Calculated properties

Within GW (G₀W₀@PBEsol), Co4P4Se3S [R3] (on the lattice of Rh4P4Se3S) is found to have a computed Eg of 1.24 eV. Sc4PtZnAlGa [R3m, no. 160] was studied in r2SCAN, where its unit-cell edge length a equals 4.710 Å, its c equals 23.32 Å, its theoretical density equals 5.972 g/cm^3 and its mean nearest-neighbour distance equals 2.804 Å. C6H14Cl4CoN2 [P21/c, no. 14] was studied in SCAN+rVV10, where its net spin moment equals 0.11 μB per atom. Within LDA, Ta2RuCo [P4/mmm, no. 123] (external pressure of 12 GPa) is found to have an electronic density of states near the Fermi level (within about 0.4 eV) of 1.067 states/eV per atom and a largest local spin magnetic moment μ_spin of 0.682 μ_B.